DFT results

* single Mn atom on unsupported monolayer hexagonal BN with a one-ring, six-atom pore, where it lands: r2SCAN+rVV10 (remark: this method missed its lab check) atom-to-midplane distance of the sheet 0.00 Å
* clean amorphous Al2O3 surface, reaction Al* + 3 CH3COOH(g) → Al vacancy holding 3 H + Al(CH3COO)3(g) at a top Al atom (originally bonded to 3 O), 1.11 nm² cell: rev-vdW-DF2//r2SCAN+rVV10 (remark: r2SCAN+rVV10 missed its lab check on which materials etch; one patch of a glass that a learned potential made) energy change of the overall reaction per etched atom -2.83 eV
* a-SiO2 with a surface OH coverage of 4.1 per nm², reaction Ru(tmm)(CO)3 → Ru(tmm)(CO)2* + CO (Ru(tmm)(CO)3 = tricarbonyl(trimethylenemethane)ruthenium) at a full inhibitor layer of (dimethylamino)trimethylsilane (bound by SiMe3(NMe2) + H* → SiC3H9* + C2H7N; 2.8 per nm²), 1.45 nm² cell: HSE06-D3(BJ)//r2SCAN+rVV10 (remark: not checked against measurements; from a constrained structure, not a true saddle; one patch of a glass that a learned potential made; the slab has a lower form) energy of the transition state with respect to the separated reactants 2.90 eV, E_TS − E_IS, with the adsorbed state as initial state (IS) 3.47 eV, shift of the transition-state energy by the inhibitor, inhibited less uninhibited surface, each at its best site 1.96 eV
* surface ring cyclo[CCH2CCHCHCHCHCH] on Si-terminated PtSi(011) (in the setting with b < a < c): rev-vdW-DF2 smallest bond length between C of the adsorbate and Si of the surface 1.86 Å, longest intra-adsorbate C-C bond length 1.52 Å
* surface Si vacancy on Rh/Si-terminated RhSi(101) (MnP structure), top atoms shifted to the lowest form found in the cut's own cell: RPBE (remark: the same calculation in r2SCAN missed its lab check on pure metals' adatoms) E_m∥, migration barrier in the [010] direction 0.51 eV, E_f + E_m, diffusion ∥ [010], stoichiometric, 300 °C 1.27 eV
* H at an interstitial site in low-density amorphous InGaZnO4, ρ = 4.75 g cm⁻³, mean over sites, Fermi level at the conduction band minimum, against ½H2: r2SCAN (remark: a learned potential made the glass; not checked against measurements) energy required to form the defect in charge state +1 -0.67 eV, E_f (q = -1, hydride only at q = -1) 0.81 eV
* hydrogen-terminated silicon (100)-(2×1) with one hydrogen atom at each end of every dimer, band of the bend of SiH bonded to three Si (2 modes per cell) at the reacting site before the step Si-H* + HfCl4 → Si-HfCl3* + HCl, 1.2 nm² cell: r2SCAN+rVV10 intensity-weighted centroid of the harmonic frequencies 619 cm-1, harmonic frequency with H replaced by D 458 cm-1
* AlI/Mo(321): r2SCAN+rVV10//rev-vdW-DF2 (remark: the same calculation in rev-vdW-DF2 missed its lab check on binding energies) ΔG of adsorption at 200 °C and a pressure of 10 Pa, harmonic adsorbate model -3.45 eV, ΔG of adsorption at 300 °C and a pressure of 10 Pa, harmonic adsorbate model -3.20 eV, ΔG of adsorption at 400 °C and a pressure of 10 Pa, harmonic adsorbate model -2.96 eV
* W(110) (clean surface), surface W atom (bonded to 10 W, and to O and Ru of the adsorbate; 0.1 Å above the adsorbate-free surface's top heavy atom; one of 2 alike) beside reacted RuO4 (split into Ru (on W) and 4 × O (on W)), coverage 0.88 per nm²: RPBE ΔSCF on r2SCAN+rVV10 geometries (remark: its lab check passed, but had no case like this; other products may be lower) W 4f7/2 core-level binding energy relative to E_F (calibrated against one experimental peak) 31.45 eV, binding energy offset of the tungsten 4f7/2 photoemission peak from the substrate's own peak 0.06 eV
* methyl-terminated OSG (SiCOH) with Me/Si ≈ 0.33 (Si30C10O55H30 cell), reaction Si-O + H2 → Si-H + H-O of one molecule with one Si-O bond, at one 1.6 Å bond picked as typical, with the attacked Si bonded to 4 O, and the leaving O to 2 Si at an angle of 164° to the bond: PBE0-D3(BJ) on r2SCAN+rVV10 geometries (remark: barely checked against measurements; the glass is a bond-switching model; probably about 0.2 eV too low, to judge by coupled cluster on molecules) reaction barrier measured from the free molecule and the empty glass 2.65 eV, E_act with respect to the molecule's most favorable state next to the bond 2.72 eV
* (10-12) twin boundary of WC-structure TaN doped with O on an interstitial site, most stable site, one solute atom per 0.69 nm²: r2SCAN nearest Ta neighbor distance of the O solute 1.97 Å, nearest N neighbor distance of the O solute 2.42 Å, atoms-in-molecules (AIM) charge of the O solute atom -1.32 e, atomic volume of the O solute (Voronoi) 11.2 Å³
* the gas-phase ion-pair formation e⁻ + Pt(CO)3(NH3) → Pt(CO)2(NH3)⁻ (as loosely held pieces) + CO⁺ + e⁻: ωB97M-V//ωB97X-D3(BJ) (remark: not checked against measurements) minimum energy thermochemically required for the reaction at 0 K 14.27 eV
* β-Si3N4(0001) with 6.0 OH and 6.0 NH per nm², recoil ejection of Si(OH) from the surface, kick along the outward normal to the group Si(OH) as a whole, which has 3 Si-N bonds to the surface and whose Si lies 1.31 Å below the highest atom, 1.50 nm² cell at 0 K, one trajectory after a recoil of 22.09 eV: r2SCAN molecular dynamics vertical displacement of Si(OH) at 5.58 fs 0.530 Å, vertical displacement of Si(OH) at 11.2 fs 1.02 Å, vertical displacement of Si(OH) at 17.85 fs 1.52 Å, vertical displacement of Si(OH) at 26.11 fs 2.04 Å, vertical displacement of Si(OH) at 35.83 fs 2.54 Å, vertical displacement of Si(OH) at 47.36 fs 3.05 Å
* overlayer of OH on Si-terminated Mo5Si3(110), 1.01 nm² cell: r2SCAN+rVV10//rev-vdW-DF2 (remark: not checked against measurements; the surface itself rearranges) ΔE_f per adsorbate at 19.9 nm^-2 vs. H2O(g) and H2(g), mean -0.56 eV
* F on O's site in a stack of amorphous SiO2 between Pt(111) electrodes, 2.2 Å from the electrode's outer plane at interface 1, at a site bonded to 2 Pt + 1 Si, 9.9×10¹³ per cm²: LAK (remark: one site in one model; run without spin) electron transfer to the electrode from the defect (QTAIM/Bader), number of electrons 0.45, q_B(F), the net Bader charge -0.90 e
* hydrogen interstitial (H_i) in a-In-Ga-Zn-O with In:Ga:Zn = 5:1:3, charge -1, with H bonded to Zn at 1.63 Å, Zn at 1.66 Å, and 2.49 Å from the nearest O: r2SCAN (remark: a learned potential made the glass; this method's wavenumbers just missed their lab check) wavenumber of the stiffest harmonic H mode 1843 cm-1, q_Bader(H) -0.44 e